{"formula": "α-NiMoO4", "sg": "C2/m", "case": "+2.4% biaxial strain in the (100) plane, other dimensions held", "xc": "v2-sregTM", "net magnetic moment [μB per atom]": 0.33}
{"formula": "FePt4Pd", "sg": "P4/mmm, #123", "case": "↑↑↓", "xc": "DFT (PBEsol)", "remark": "doubtful", "net magnetic moment [μB per atom]": 0.19}